DFT results

Ru monomer at a close-packed step on Rh(100); r2SCAN+rVV10 (remark: this method missed its lab check on barriers; the program warned about an electronic state; functionals disagree on its spin; the slab's magnetism may be an artefact); upper-terrace diffusion barrier (hopping): 1.062 eV; activation energy for adatom hopping along the foot of the step: 0.789 eV; descent saddle-point energy for the hop mechanism, relative to the upper-edge adsorption site: 1.447 eV; Schwoebel barrier for hopping over the step edge (descent saddle less terrace saddle): 0.563 eV; descent saddle-point energy for the exchange mechanism, relative to the upper-edge adsorption site: 0.929 eV; Schwoebel barrier for exchange at the step edge (descent saddle less terrace saddle): 0.046 eV
isolated Cu adatom at an Zn-alloyed close-packed step edge on Cu(100) (Zn in alternate edge sites); RPBE (remark: the same calculation in r2SCAN+rVV10 missed its lab check on barriers; the added element's arrangement is assumed); upper-terrace diffusion barrier (hopping): 0.510 eV; activation energy for adatom hopping along the foot of the step: 0.326 eV; descent saddle-point energy for the hop mechanism, relative to the upper-edge adsorption site: 0.648 eV; Schwoebel barrier for hopping over the step edge (descent saddle less terrace saddle): 0.207 eV; descent saddle-point energy for the exchange mechanism, relative to the upper-edge adsorption site: 0.338 eV; Schwoebel barrier for exchange at the step edge (descent saddle less terrace saddle): -0.103 eV